At the HSE06+D3(BJ) level, Sn4S5Te3 (space group P3m1) (-1% axial strain in the [1-100] direction) shows a density of states within about 0.4 eV of the Fermi level of 0.180 states/eV per atom.
At the optB88-vdW level, NiPt6Fe (space group P4/mmm) shows a density of states within about 0.4 eV of the Fermi level of 1.252 states/eV per atom, a spin polarisation near the Fermi level of -15.57 % and a largest spin moment on one atom of 3.188 μB.
According to r²SCAN+SOC, Co2Zr2HfSc2 (space group P1) (+2% axial strain in the [100] direction) (remark: doubtful: the average over energy may be far from the value at the Fermi level itself, and can even change the other way) has a density of states within about 0.4 eV of the Fermi level of 1.070 states/eV per atom.
According to DFT-PBEsol, NiNb3O8 (space group Cm) has a density of states within about 0.4 eV of the Fermi level of 0.290 states/eV per atom, a spin polarisation near the Fermi level of -46.76 %, a shear modulus (Hill average) of 54.33 GPa, a Young's modulus (Hill average) of 145.9 GPa, a largest spin moment on one atom of 1.481 μB and a Poisson's ratio (Hill average) of 0.343.
At the SCAN level, In3NiSc4 (space group P4/mmm) (in the ferromagnetic phase) shows a density of states within about 0.4 eV of the Fermi level of 0.581 states/eV per atom, a spin polarisation near the Fermi level of 16.86 % and a largest spin moment on one atom of 0.304 μB.
According to MS-B86bl, Cr2OTeCl2 (space group Pmmn) (at 1 GPa) has a density of states within about 0.4 eV of the Fermi level of 0.357 states/eV per atom, a spin polarisation near the Fermi level of 85.73 % and a largest spin moment on one atom of 3.506 μB.
According to vdW-DF2, Mo3TiSe2Te6 (space group P3m1) has a density of states within about 0.4 eV of the Fermi level of 0.298 states/eV per atom.
According to DFT (LDA), Mo3ReSSe7 (space group Pm) has a density of states within about 0.4 eV of the Fermi level of 0.251 states/eV per atom.
According to hybrid DFT (HSE06), Mo2TaSi3C6 (space group P3m1) has a density of states within about 0.4 eV of the Fermi level of 0.269 states/eV per atom.
According to SOGGA11, Nb3Ru4C6 (space group R-3m) has a density of states within about 0.4 eV of the Fermi level of 0.471 states/eV per atom.
At the DFT-PBEsol level, GaVCu2O4 (space group P-6m2) shows a density of states within about 0.4 eV of the Fermi level of 0.301 states/eV per atom, a spin polarisation near the Fermi level of 77.05 % and a largest spin moment on one atom of 1.523 μB.
According to MVS, Nb3InO9 (space group P6mm) (on the lattice of W3InO9) has a density of states within about 0.4 eV of the Fermi level of 0.363 states/eV per atom.
At the DFT-PBEsol level, Al12NiCu (space group R-3) (-1% axial strain in the [11-20] direction) shows a density of states within about 0.4 eV of the Fermi level of 0.398 states/eV per atom, an energy relative to the unstrained cell of 0.642 meV/atom and a uniaxial stress, positive in tension of -1.334 GPa.
According to DFT (r2SCAN), Sr2ZrBiO6 (space group P21/c) (-0.75% uniaxial strain along [010]) has a density of states within about 0.4 eV of the Fermi level of 0.204 states/eV per atom, an energy relative to the unstrained cell of 0.483 meV/atom and a uniaxial stress, positive in tension of -1.254 GPa.
At the MS2 level, WNb2TaS8 (space group P-6m2) shows a density of states within about 0.4 eV of the Fermi level of 0.511 states/eV per atom.
At the DFT (r2SCAN) level, Cu4AuAg (space group C2/m) shows a density of states within about 0.4 eV of the Fermi level of 0.268 states/eV per atom.